An H atom (neighbours Zn at 1.74 Å (which has 4 O), Zn at 1.74 Å (3 O), Zn at 1.77 Å (4 O); nearest O at 2.51 and 2.59 Å) at interstitial H (charge -1; as H on metal; nearest metals Zn at 1.7 Å, Zn at 1.7 Å, Zn at 1.8 Å, In at 2.9 Å and Zn at 3.3 Å) in amorphous In-Ga-Zn oxide (In:Ga:Zn = 5:1:6) was studied in HSE06 on r2SCAN geometries (remark: such values missed their lab check, which had only other elements; a learned potential made the glass; usually not the lowest form at this charge; includes a lasting rearrangement of the glass), where its ²H quadrupole coupling constant C_Q equals -0.028 MHz and its η (EFG) equals 0.81. Within PBE0-D3(BJ)//ωB97X-D3(BJ), dissociative ionization of gaseous AlH3(OH2) into AlH2(OH2) + H⁺ + 2 e⁻ by electron impact (remark: not checked against measurements) is found to have a 0 K thermochemical threshold energy of 17.14 eV. an O vacancy near the interface of HfO2/SiO2 on the (110) surface of Si (2.2 Å into the amorphous SiO2 from interface 2, the first interface of SiO2 with HfO2, at a site bonded to 1 Hf + 1 Si, Fermi level at the VBM of Si, against O2 molecules) was studied in HSE06 (remark: one site in one model; not checked against measurements), where its formation energy of the +2 charge state equals 7.60 eV, its formation energy of the +1 charge state equals 6.64 eV and its formation energy of the 0 charge state equals 6.02 eV. Within r2SCAN+rVV10, the reaction O-H* + Ru(EtCp)2 → O-Ru(EtCp)* + EtCpH (Ru(EtCp)2 = bis(ethylcyclopentadienyl)ruthenium) at a full inhibitor layer of trimethoxy(propyl)silane (bound by Si(nPr)(OMe)3 + H* → SiC5H13O2* + CH4O; 2.5 per nm²), less one molecule per cell, on amorphous HfO2 with 6.7 OH/nm² (simulation cell cross-section 1.19 nm²) (remark: a surface atom is drawn up, over an unknown barrier; an unconfirmed saddle; one patch of a glass that a learned potential made) is found to have a QTAIM charge of the reacting O atom at the transition state of -1.19 e, a QTAIM charge of the reacting H atom at the transition state of 0.35 e, a QTAIM charge of the reacting Ru atom at the transition state of 0.85 e and a QTAIM charge of the reacting C atom at the transition state of -0.17 e. the surface reaction CH3NC_ads → CH2NC_ads + H_ads on single-crystal Mo(111) was studied in rev-vdW-DF2 (remark: not checked against measurements), where its reaction energy at infinite separation of the adsorbed species equals -0.07 eV. Within CCSD(T)//PBE0-D3(BJ), the gas-phase reaction ZnMe2 + HF → ZnMeF + CH4 (remark: not checked against measurements; the barrier from the reactants' complex may be much higher) is found to have a ΔH‡ (298 K), one step, relative to separated reactants of 38.7 kJ mol⁻¹. Within PBE0-D3(BJ) on a saddle from the learned potential OrbMol-v2, the gas-phase oxidative addition Ir(MeCp) + CH4 → IrH(MeCp)(CH3) (remark: not checked against measurements; DFT didn't confirm this saddle; strong spin-orbit coupling is left out) is found to have a transition-state electronic energy relative to the separated reactants (triplet path, step 1 of 2) of 5.2 kJ/mol. A Ga-site vacancy in beta-Ga2O3 (gallium site having 4 oxygen neighbours, mean distance 1.84 Å, excess of spin-up over spin-down worth 1 μB at charge -2 and 0 μB at charge -3, charge -3 relaxed to a metastable form) was studied in HSE06 (remark: one charge is never the lowest (negative U); an unsure charge correction; such barriers missed their lab check, and real ones can be far lower), where its electron capture barrier E_b (classical, CCD, initial charge state q = -2) equals 0.06 eV and its E_b (Marcus), electron capture, q = -2 equals 0.07 eV. An O atom (bonded to 4 In at 2.05 to 2.30 Å) in amorphous In2O3 (defect-free, quenched sample 1) was studied in LAK on r2SCAN geometries (remark: such values missed their lab check; a learned potential made the glass), where its C_Q(¹⁷O) equals 2.07 MHz. the third TS of NH3-promoted hydrolytic Si–N bond scission in aqueous Si(NH2)2(OH)-NHSiH3 (a molecular model of silicon nitride) (3 further explicit waters, etchant at 1 mol/L, associative path; at this point: H transfer) was studied in ωB97M-V/SMD//B3LYP-D4, where its WBI(Si–N_leaving) equals 0.50, its q_IAO(central Si) equals 1.77 e and its IAO partial charge of the leaving nitrogen atom equals -1.04 e. the gas-phase dissociative electron attachment e⁻ + CuCl(SMe2) → Cu(SMe2)⁻ (as loosely held pieces) + Cl was studied in B2GP-PLYP-D3(BJ)//ωB97X-D3(BJ) (remark: not checked against measurements; a ground state's spin is unsure), where its 0 K thermochemical threshold energy equals 4.21 eV. Within r2SCAN+rVV10, the removal of one surface atom as AlF3(g) on AlN(10-10), with one F on each top Al and one H on each top N, after replacing 6.5 N per nm² by 3 F each (0.93 nm^2 surface supercell) (remark: not checked against measurements; a rebuilt layer, which a real surface needn't reach; an upper bound) is found to have a lowest-energy removal cost among the sites examined, any ligands taken off the surface of 3.49 eV. the surface reaction NBN_ads → BN_ads + N_ads on single-crystal Ru(0001) was studied in RPBE//rev-vdW-DF2 (remark: not checked against measurements), where its reaction energy at infinite separation of the adsorbed species equals -0.42 eV. An O atom (bonded to 1 Ga and 3 Zn; to 1 In, 1 Ga and 2 Zn without the defect; 3.63 Å from the defect) at interstitial H (charge -1; as H on metal; nearest metals In at 1.8 Å, In at 2.5 Å, In at 2.9 Å, In at 3.2 Å and Zn at 3.3 Å) in amorphous indium gallium zinc oxide with an atomic ratio of In:Ga:Zn = 2:1:3 was studied in LAK on r2SCAN geometries (remark: such values missed their lab check; a learned potential made the glass; usually not the lowest form at this charge; the sign means little, as η is near 1), where its C_Q(¹⁷O) equals -1.71 MHz. Within LDA on r2SCAN+rVV10 geometries, an antipolar o-ZrO2 (201) film (Pbca, freestanding, 3 cation layers thick) (hkl relative to a 10.1 Å × 5.3 Å × 5.1 Å cell, unpassivated) (remark: not checked against measurements) is found to have a parent bulk phase energy with the monoclinic (P21/c) bulk set to zero of 26.4 meV per cation. In experiments on Rh (fcc, Fm-3m), the work function is 4.8 eV (photoelectric). The (301) surface of Rh (space group Fm-3m) (unreconstructed, vicinal to (100)) was studied in RPBE on rescaled PBEsol geometries (remark: not checked against measurements), where its work function equals 4.53 eV. BC adsorbed on Ru/Si-terminated CsCl-type RuSi(110) was studied in rev-vdW-DF2 (remark: the surface itself rearranges), where its net charge of the adsorbed species by Bader analysis equals -1.50 e, its work function shift on adsorption at 1 adsorbate per 0.97 nm² equals -0.10 eV and its highest harmonic wavenumber of the adsorbate equals 935 cm^-1. lanthanum rhodium silicide (LaRhSi) (space group P2_13, No. 198) (at the r2SCAN equilibrium geometry) was studied in r2SCAN, where its areal ballistic conductance for transport normal to the (001) plane equals 0.197 ×10¹⁵ S/m², its areal ballistic conductance for transport normal to the (110) plane equals 0.198 ×10¹⁵ S/m² and its areal ballistic conductance for transport normal to the (111) plane equals 0.202 ×10¹⁵ S/m². Within DD-r2SCAN + one-dimensional multiphonon theory with HSE06 coupling, the vacancy–vacancy complex (V_{Si}–V_{N}) in beta-Si3N4 (space group P6_3/m, No. 176) (nitrogen site having 3 silicon neighbours, mean distance 1.74 Å, excess of spin-up over spin-down worth 0 μB at charge -1 and 1 μB at charge -2, charge -2 relaxed to a metastable form) (remark: a lower electronic state was found; one charge is never the lowest (negative U); one vibration describes it poorly; the carrier changes its orbital on the way; near or past the s-wave limit, so it only shows fast capture; such values missed their lab check badly, and real capture can be far faster) is found to have a direct multiphonon hole capture cross-section at room temperature, charge state -2 of 3.7e-14 cm². gaseous LaCl2(SMe) (name: dichloro(methanethiolato)lanthanum) was studied in binary-encounter-Bethe (BEB) theory on Hartree-Fock orbitals with an ωB97M-V threshold (remark: not checked against measurements; Hartree-Fock's electronic state may differ from DFT's), where its total electron-impact ionization cross section Q_ion(70 eV) equals 17.8 Å², its total electron-impact ionization cross section Q_ion(100 eV) equals 16.9 Å², its total electron-impact ionization cross section Q_ion(200 eV) equals 13.0 Å², its total electron-impact ionization cross section Q_ion(500 eV) equals 7.38 Å² and its total electron-impact ionization cross section Q_ion(1000 eV) equals 4.42 Å². the reaction YHCl2(g) + e⁻ → YHCl⁺(g) + Cl⁻(g) + e⁻ was studied in r2SCAN-D4//ωB97X-D3(BJ) (remark: not checked against measurements), where its 0 K thermochemical threshold energy equals 8.15 eV. An In atom (neighbours O at 2.06, 2.12, 2.15, 2.19 and 2.38 Å; nearest metal Ga at 3.06 Å; 5.17 Å from the defect) at an O vacancy (charge +1; the missing O was bonded to 2 In, 1 Ga and 1 Zn; nearest metals In at 2.1 Å, In at 2.2 Å, Ga at 2.4 Å, Zn at 2.5 Å and In at 3.2 Å) in amorphous InGaZnO4 was studied in LAK on r2SCAN geometries (remark: a learned potential made the glass; this form is never the stable one in HSE06), where its s-orbital spin population in the atom's PAW sphere equals 0.002 electrons, its p-orbital spin population in the atom's PAW sphere equals 0.001 electrons and its local d spin magnetization in the PAW sphere equals 0.000 electrons. a pair of neutral Rh and La atoms in vacuum (lowest potential curve found, separated-atom asymptote set to zero) was studied in scalar-relativistic r2SCAN (remark: not checked against measurements; r2SCAN's free La atom has a configuration that isn't the lowest in CCSD(T)), where its pair potential V(r) at r = 1.8 Å equals -2.959 eV and its pair potential V(r) at r = 2 Å equals -5.717 eV. the reaction 2 NiCp2(g) + SiHCl3(g) + 3 H2(g) → Ni2Si(s) + 4 CpH(g) + 3 HCl(g) was studied in ωB97M(2) with measured sublimation enthalpies and rev-vdW-DF2's formation energy of the solid (remark: the same calculation in ωB97M-V missed its lab check), where its enthalpy change of the reaction at 298 K equals 0.93 eV. Within LAK, an O vacancy in a stack of amorphous Al2O3 between Pt(111) electrodes (7.5 Å from the electrode's outer plane at interface 1, in the amorphous Al2O3, at a site bonded to 3 Al, 9.9×10¹³ per cm²) (remark: one site in one model; includes another atom's leaving its site; includes a wider rearrangement of the stack; a lone defect's would differ; run without spin; not checked against measurements) is found to have a defect formation energy at the electrode Fermi level, referenced to O2 molecules of 3.63 eV, a scavenging energy for moving this site's O to an interstitial site inside the electrode (negative = favourable) of 4.52 eV and a ΔE(O: this site → nearer interface), negative if favorable of 2.71 eV. intermetallic NbAu2 (space group P6/mmm, No. 191) (Fuchs–Sondheimer p = 0, no grain-boundary scattering, averaged over orientations) was studied in RPBE + a Boltzmann size-effect model (remark: not checked against measurements; its bulk resistivity comes from a calculation that missed its lab check; the lattice has imaginary phonons at 295 K in one or more functionals), where its ρ_film (5 nm, 295 K) equals 50.4 μΩ cm, its ρ_film (10 nm, 295 K) equals 38.6 μΩ cm, its ρ_film (20 nm, 295 K) equals 32.4 μΩ cm and its ρ_film (50 nm, 295 K) equals 28.7 μΩ cm. the SiF2 adsorbate on (021)-oriented C49 TiSi2 terminated by its Si plane (lattice constants a < c < b) was studied in RPBE//rev-vdW-DF2 (remark: the same calculation in rev-vdW-DF2 missed its lab check on binding energies), where its harmonic Gibbs free energy of adsorption at 10 Pa and 200 °C equals -0.22 eV, its harmonic Gibbs free energy of adsorption at 10 Pa and 300 °C equals 0.04 eV and its harmonic Gibbs free energy of adsorption at 10 Pa and 400 °C equals 0.29 eV. RP-phase Sr3Ti2O7 co-doped with 2 K at the Sr site and 2 Ta at the Ti site per 2 f.u. (lowest arrangement found, stress-free, space group C2, the ideal Ruddlesden-Popper cell's axes a ≤ b) was studied in PBEsol on r2SCAN+rVV10 geometries (remark: not checked against measurements), where its mean Born effective charge Z*_aa of O equals -2.91 e, its mean Born charge of oxygen in the b direction equals -2.91 e and its mean Born effective charge Z*_cc of O equals -2.53 e. Cl replacing O in anatase TiO2 (space group I4_1/amd, No. 141) (under the most favourable growth conditions for the dopant, Δμ_Cl = -1.9 eV and Δμ_O = -3.99 eV relative to the elemental phases) was studied in r2SCAN with HSE06 band edges (remark: not converged with the cell's size; not checked against measurements), where its formation energy at the VBM for charge state +1 equals -1.84 eV and its energy of defect formation with the Fermi level at the gap centre equals -0.02 eV. An O atom (neighbours Ga at 1.86 Å (which has 4 O), Ga at 1.88 Å (4 O), Zn at 1.95 Å (4 O); 2.39 Å from the defect) at an O vacancy (charge 0; the missing O was bonded to 2 In, 1 Ga and 1 Zn; nearest metals In at 1.8 Å, In at 1.9 Å, Ga at 2.2 Å, Zn at 2.5 Å and Ga at 3.6 Å) in amorphous indium gallium zinc oxide with an atomic ratio of In:Ga:Zn = 1:3:2 was studied in LAK on r2SCAN geometries (remark: such values missed their lab check; a learned potential made the glass), where its C_Q(¹⁷O) equals 5.15 MHz and its η (EFG) equals 0.29. an unsupported 3-cation-layer Hf0.5Zr0.5O2 (101) slab cleaved from the tetragonal P42/nmc phase (orientation given in the axes of a 3.6 × 3.6 × 5.2 Å cell, Hf planes alternating with Zr planes, 4 H2O per surface, in-plane cell area 45 Å²) was studied in PBEsol on r2SCAN+rVV10 geometries (remark: not checked against measurements; it may have no barrier to the lower form; only metastable), where its formation energy relative to monoclinic P21/c bulk and gas-phase H2O at 0 K equals -56.5 meV per cation. the NiSi(010) surface step CH3CH2CH2CH3(ad) → CH3CH2CH2CH2(ad) + H(ad) (Ni/Si-terminated, cell edges b < a < c) was studied in RPBE//rev-vdW-DF2 (remark: not checked against measurements), where its reaction energy at infinite separation of the adsorbed species equals -0.27 eV.